DFT results

When the open step along [11-2] on the N-terminated (111) surface of cubic titanium(III) nitride [Fm-3m, cubic] (vicinal (375), 7.4 Å terraces, step height one layer, no reconstruction, lowest-energy PBEsol edge termination at mid-range μ, minimum edge CN = 3 on N, N deficit of 1 per period vs. bulk plus terraces) is calculated with r²SCAN+rVV10 on rescaled PBEsol geometries (remark: this method missed its lab check; the unreconstructed terrace may be unstable against steps), the E<sub>step</sub> per period (μ halfway between the pure-element limits) is -1022 meV, the step formation energy β per unit length (chemical potentials halfway between the elemental limits) is -197.1 meV/Å, the step formation energy per period in the Ti-rich limit (μ_Ti of pure Ti) is -3068 meV and the step formation energy per period in the N-rich limit (μ_N of pure N) is 1024 meV.

We ran RPBE on rescaled PBEsol geometries on the surface step with line direction [011] on the (100) plane of cubic elemental rhodium [Fm-3m, cubic] (no reconstruction, monolayer-high, from the (3 -1 1) vicinal surface with 4.0 Å wide terraces) (remark: the same calculation in r2SCAN+rVV10 missed its lab check) and found that its E<sub>step</sub> per period along the step is 180 meV and its formation energy per unit length of step edge is 66.3 meV/Å.

When the {100}-microfaceted close-packed step (A step) on the (111) surface of cubic iridium [Fm-3m, cubic] (no reconstruction, monolayer-high, from the (112) vicinal surface with 6.3 Å wide terraces) is calculated with r²SCAN+rVV10 on rescaled PBEsol geometries (remark: this method missed its lab check), the E<sub>step</sub> per period along the step is 742 meV and the formation energy per unit length of step edge is 272.7 meV/Å.

When the step along [0-11] (that of faces tilted towards (100)) on the (211) surface of Mo [Im-3m] (unreconstructed, one layer high, from the vicinal (12 5 5) surface with terraces 15.3 Å wide) is calculated with RPBE on rescaled PBEsol geometries (remark: the same calculation in r2SCAN+rVV10 missed its lab check; depends on the convention for the terraces' area, here their perpendicular projection), the E<sub>step</sub> per period along the step is 416 meV and the formation energy per unit length of step edge is 92.6 meV/Å.

We ran PBEsol on the B step (close-packed, with a triangular microfacet) on the (111) surface of NiSi2 (fluorite structure, unreconstructed, terrace ending in a whole Si-Ni-Si layer, one layer high, from the vicinal (553) surface with terraces 14.3 Å wide, third lowest-energy edge termination in PBEsol at midway chemical potentials, whose least coordinated atom is Si with 4 neighbours, with 1 more Si atom per period than the crystal and its terraces would have) (remark: the same calculation in r2SCAN+rVV10 missed its lab check) and found that its E<sub>step</sub> per period (μ halfway between the pure-element limits) is 956 meV, its step formation energy β per unit length (chemical potentials halfway between the elemental limits) is 250.8 meV/Å, its step formation energy per period in the Ni-rich limit (μ_Ni of pure Ni) is 1294 meV and its step formation energy per period in the Si-rich limit (μ_Si of pure Si) is 618 meV.

We ran r²SCAN+rVV10 on rescaled PBEsol geometries on the ledge along [010] on the (100) surface terminated by the Al layer of cubic nickel monoaluminide [Pm-3m, cubic] (unreconstructed single-layer step, vicinal (401) surface, terrace width 11.4 Å, most stable edge termination in PBEsol at mid-range chemical potentials, lowest-coordinated atom 8-fold Al, deficit of 0.5 Al atoms per period relative to bulk plus terraces) (remark: this method missed its lab check) and found that its E<sub>step</sub> per period (μ halfway between the pure-element limits) is 50 meV, its step formation energy β per unit length (chemical potentials halfway between the elemental limits) is 17.5 meV/Å, its step formation energy per period in the Ni-rich limit (μ_Ni of pure Ni) is -294 meV and its step formation energy per period in the Al-rich limit (μ_Al of pure Al) is 394 meV.

We ran r²SCAN+rVV10 on rescaled PBEsol geometries on the step along [010] on the Al-ended (100) surface of RuAl [Pm-3m] (unreconstructed, one layer high, from the vicinal (201) surface with terraces 6.0 Å wide, lowest-energy edge termination in PBEsol at midway chemical potentials, whose least coordinated atom is Al with 6 neighbours, with 0.5 more Al atoms per period than the crystal and its terraces would have) (remark: this method missed its lab check) and found that its E<sub>step</sub> per period (μ halfway between the pure-element limits) is 1057 meV, its step formation energy β per unit length (chemical potentials halfway between the elemental limits) is 354.5 meV/Å, its step formation energy per period in the Ru-rich limit (μ_Ru of pure Ru) is 1407 meV and its step formation energy per period in the Al-rich limit (μ_Al of pure Al) is 706 meV.

When the step running along [-12-10] that results from misorientation towards (0001) on the (10-11) surface of hexagonal elemental ruthenium [P6<sub>3</sub>/mmc, hexagonal] (monolayer-high step on the unreconstructed (20-23) vicinal surface, 10.8 Å wide terraces with closely spaced top two planes, PBEsol minimum-energy edge termination with 7-fold coordinated Ru as its least coordinated atom) is calculated with LDA on rescaled PBEsol geometries (remark: the same calculation in r2SCAN+rVV10 missed its lab check; depends on the convention for the terraces' area, here their perpendicular projection), the E<sub>step</sub> per period along the step is 423 meV and the formation energy per unit length of step edge is 158.3 meV/Å.